DFT results

1. a Ga vacancy with added 2 H near the interface of Al2O3 on As-terminated In0.5Ga0.5As(001), 5.4 Å into the In0.5Ga0.5As from interface 1, the upper As-terminated (001) face of In0.5Ga0.5As against Al2O3: HISS (remark: one site in one model; the defect moves or rebonds away from this site; not checked against measurements) passivation reaction energy (negative if exothermic) exchanging atoms with H2 molecules (Fermi level at mid-gap of In0.5Ga0.5As) -0.77 eV
2. O on N's site with added H near the interface of Al2O3 on GaN(0001), 6.2 Å deep in GaN, interface 2, N-face (0001̄) GaN/Al₂O₃: DFT-HSE06 (remark: one site in one model; the passivant doesn't stay bonded at the defect; not checked against measurements) passivation reaction energy (negative if exothermic) exchanging atoms with H2 molecules (Fermi level at mid-gap of GaN) 1.14 eV
3. an O vacancy with added H near the interface of Si4O5N2 on Si(001), 0.6 Å into the Si from interface 2: HISS (remark: one site in one model; a nearby site is lower; a lower state of another sort isn't counted; not checked against measurements) passivation reaction energy (negative if exothermic) exchanging atoms with H2 molecules (Fermi level at mid-gap of Si) 0.41 eV
4. N vacancy complexed with added hydrogen near the interface of a Si₃N₄ film with its Si(001) substrate, 3.7 Å into the a-Si₃N₄ from interface 1: HISS (remark: one site in one model; not checked against measurements) passivation reaction energy (negative if exothermic) exchanging atoms with H2 molecules (Fermi level at mid-gap of Si) -0.91 eV